compound, space group, case, theory, remark, result
the gas-phase silylation SiH3N(CH3)2 + SiHCl3 → CH3N(CH3)SiH2SiCl3 + H2, -, -, ωB97X-D3(BJ), -, "length of the first reactant's silicon–hydrogen bond undergoing reaction 1.49 Å; Mayer's bond order for the reacting silicon-hydrogen bond in the first-listed reactant 0.95; net charge on the Si atom in reactant 1 by Hirshfeld partitioning 0.34 e; length of the hydrogen–silicon bond that reacts in the second reactant 1.47 Å; H-Si Mayer BO (reacting bond, reactant 2) 0.94"
a shorted capacitor of polar (Pca21) Hf0.5Zr0.5O2 (111) between Ru(0001) electrodes, -, "8 cation planes thick, ordered alloy, hcp Ru strained to fit the film, abrupt single-domain model, polarization counted from cubic fluorite", r2SCAN+rVV10, not checked against measurements, out-of-plane electric field in the film (negative when opposite to the polarization) 1.1 MV/cm
"Mo(110) surface, no adsorbates or surface termination groups", -, "reaction AlMe2* → AlMe* + Me* (further dissociation; following AlMe3 → AlMe2* + Me*; the grafted Al is bonded to three Mo of the surface), 1.12 nm² cell", rev-vdW-DF2//r2SCAN+rVV10, not checked against measurements, "net energy change on reaction, ΔE -0.27 eV; E_rxn to the product, at the best site located -0.70 eV"
clean Si0.5Ge0.5(100)-p(2×2) surface with buckled dimers, -, "recoil ejection of Ge from the surface, kick 25° from the outward normal at a random open azimuth to the Ge atom, which has 2 Ge-Ge and 1 Ge-Si bonds to the surface and is outermost, 1.22 nm² cell at 0 K", PBEsol on r2SCAN geometries, not checked against measurements, "E_removal (neutral Ge to infinite separation, unrelaxed) 5.57 eV"
WSi2 (tungsten disilicide), I4/mmm, "platinum diffusing by the vacancy mechanism, on Si's site, paired with a vacancy of Si", optB86b-vdW on r2SCAN geometries, the same calculation in r2SCAN missed its lab check; may not be converged with the cell's size, extrinsic diffusion activation energy (fixed vacancy concentration) 0.60 eV
an isolated pair of neutral Sr and Nb atoms, -, "lowest electronic state found, head-on collision, by centre-of-mass energy", scalar-relativistic CCSD(T), "not checked against measurements; less sure, as one determinant describes the pair poorly", turning-point distance for a collision energy of 1 eV 2.210 Å
bare Ru(0001), -, "C atom (in C6H18HfN3; bonded to 3 H and N; C-N 1.45 Å; one of 5 alike) of the adsorbed product of the step Hf(NMe2)4 → Hf(NMe2)3* + NMe2*, coverage 0.99 per nm²", PBEsol ΔSCF on r2SCAN+rVV10 geometries, "its lab check passed, but had no case like this; the product may have lower forms; the hole is probably overscreened in this small cell; a charge-transfer final state, so the main line may lie higher", Fermi-referenced C 1s XPS binding energy calibrated to a single measured peak 286.28 eV
interstitial O at the Σ5 (210)[001] symmetric tilt grain boundary in fcc Cu, -, "one O atom per 0.14 nm² of boundary, pulled along its normal at 0 K with the lateral lattice held, 30-site bicrystal 3.6 Å across at its narrowest with boundaries 12 Å apart", RPBE, "not checked against measurements; a rearranged structure's, as it gave way in part first, so it may depend much on the loading steps; usually a few % past an instability", theoretical tensile strength (peak normal stress) 7.3 GPa
gaseous AlF3(PMe3)⁺, -, "doublet, in loosely held pieces, cation of: trifluoro(trimethylphosphine)aluminium", ωB97X-D3(BJ), -, Al partial atomic charge (Hirshfeld) 0.87 e; least positive Hirshfeld charge at a single F center -0.27 e; max. Hirshfeld charge on one F atom -0.26 e; Hirshfeld spin population ρ_spin(Al) 0.02; minimum F atomic spin population (Hirshfeld) 0.00; maximum Hirshfeld atomic spin population for F 0.02
monoclinic ZrO2, P21/c, Bi on Zr's site, r2SCAN with HSE06 band edges, such peaks were too low in GaN; this method missed its lab check on levels, luminescence band maximum for radiative capture of an electron by the defect with charge +1 2.25 eV
all-amorphous SiO2-on-InGaZnO4 stack, -, Si atom (bonded to 4 O at 1.59 to 1.63 Å; 2.7 Å from the defect's centre; 2.2 Å into the amorphous SiO2 from the interface) at an O vacancy (charge +2; 3.0 Å into the amorphous SiO2 from the interface) in a stack, PBEsol ΔSCF on HSE06 geometries, atoms' shifts narrowly missed their lab check; one small model of the interface; includes a wider rearrangement of the stack; atoms move off their sites; the frozen core made Si's shifts 12% too large in test molecules; not converged with the cell's size, "E_B(Si 2p, with defect) − E_B(Si 2p, same atom without defect) 0.29 eV; initial-state component of the Si 2p CLS vs. the same atom in the defect-free cell 0.27 eV"
wurtzite GaN, P63mc, "Li on Ga's site next to a vacancy of N, net spin 0 μB at charge +1 and 1 μB at charge 0", DD-r2SCAN + one-dimensional multiphonon theory with HSE06 coupling, "one charge is never the lowest (negative U); from an extrapolated curve; such values missed their lab check badly, and real capture can be far faster", "direct multiphonon electron capture cross-section at 300 K, charge state +1 4.7e-16 cm²"